| Crystal | Space group | System | Functional | Isotropic hyperfine parameter a for ¹¹B [MHz] | ¹¹B anisotropic hyperfine constant b (A∥ = a + 2b) [MHz] | Nuclear quadrupole coupling constant of ¹¹B [MHz] | ∫(ρ↑ − ρ↓) dV over the atom's Voronoi cell [electrons] |
|---|---|---|---|---|---|---|---|
| h-BN | P63/mmc | Si on B's site next to a vacancy of N, at the measured lattice, charge +1, spin 1/2, about C2 symmetry, nucleus: B with 3 N at 1.42 to 1.45 Å, 2.48 Å from the atom with the most spin, mean of 2 alike | DD-PBE0 on HSE06 geometries | 7.53 | 1.17 | 3.83 | 0.005 |